compound, symmetry, system, functional, remark, calculated band gap [eV], lab value
La2InSbTe6, Cm, -, B3LYP, -, 1.29, -
K2LiScI3Br3, Cm, -, PBEsol, -, 2.36, -
Y2BiO2, I4/mmm, "+4.5% uniaxial strain along [100], other dimensions held", HSE06, -, 0.00, "unstrained Y2BiO2 (I4/mmm): band gap 0 eV (a metal, no gap)"
BaZnO2, P3121, -2.4% uniaxial strain along [0001], HSE06, -, 4.04, -
Si2GeSn, Cm, -, rMS-RPBEl, -, 0.00, -
C3FN, P21/m, -, HSE06+D3, -, 6.00, -
Mn3AgN, P-4m2, -, HSE06, -, 0.00, -
Al3As2Sb, I-4m2, +0.75% biaxial strain in the (110) plane, HSE06, -, 1.73, -
Ba2MnTeO6, Fm-3m, +1.5% biaxial strain in the (001) plane, PBE0, not the ground state, 2.90, -
InAlSb2, P3m1, "-2.25% biaxial strain in the (0001) plane, other dimensions held", evGW0@r2SCAN, -, 1.21, -
ScAlO2Cl2, Pmm2, -, r2SCAN+D3(BJ), -, 4.50, -
SrBi2O6, P-31m, +4.5% biaxial strain in the (10-10) plane, HSE06, -, 2.72, unstrained SrBi2O6 (P-31m): optical gap 1.93 eV (diffuse reflectance)